Calculated properties

- Mn2Hg5Ga [Pbam]: DFT-PBEsol (remark: not the ground state; without LO-TO splitting) top zone-centre optical mode 249 cm^-1
- Ba2PbMnO6 [P-3m1], parallel (FM) spin order: DFT-HSE06 (remark: doubtful: differences from other cells or methods may come from unequal k-meshes, smearings or other settings) maximum atom-resolved spin moment 2.978 μ_B
- Cu2InBi [Pmm2]: PET-OMat-S (machine-learned potential) (remark: without LO-TO splitting) top zone-centre optical mode 164 cm^-1
- HfZrO4 [Cmmm], +0.75% shear deformation between [100] and [001]: DFT-r2SCAN computed bandgap energy 4.14 eV
- V2MoS8 [Cmm2]: TASK DOS within ~0.4 eV of E_F 0.268 states/eV per atom
- MgZn2SeTe2 [P3m1]: PET-OMAD-S (machine-learned potential) incompressibility 46 GPa
- IrPtRh4Ni2Al8 [Imm2]: DFT-r2SCAN first-shell Ir bond distance (max.) 2.994 Å
- Ta2MnCuPt12 [I4/mmm], -0.5% biaxial strain parallel to (001): DFT-PBEsol unit-cell parameter a 5.517 Å, cell length c 15.58 Å, theoretical density 19.75 g/cm3, average nearest-neighbor distance 2.741 Å, minimum first-shell distance around Cu 2.759 Å, first-shell Cu bond distance (max.) 2.759 Å
- CuGaSi2O6 [R3], at 5 gigapascals: DFT (LDA) computed direct band gap 0.925 eV
- SrNiF4 [Cmcm]: DFT-HSE06 maximum atom-resolved spin moment 1.803 μ_B
- Fe3N8 [R-3m], spins 120° order: DFT-r2SCAN maximum atom-resolved spin moment 1.071 μ_B, energy referenced to the calculation started from parallel spins 62.60 meV per Fe atom
- In4NP2As [P-4m2], 57% unlike-species pairs, Pmm2 ordering: optPBE-vdW (remark: doubtful: it includes the strain energy of another functional's geometry) E_rel (reference: Pmm2 ordering, 29% unlike pairs) -3.918 meV per atom